First-principles data

Task: estimate the r2SCAN result for monoclinic Ag2Se3Si (space group P21/c).
Answer: mass per unit volume 5.46 g/cm³, decomposition energy ΔE_d (compound minus competing phases) 18 meV/atom and E_coh 3.33 eV/atom

Task: estimate the HSE06 result for chalcopyrite CuInS2 (space group I-42d).
Answer: calculated lowest direct bandgap 1.22 eV
Experimentally, it has a band gap of 1.5 eV (tetragonal, direct).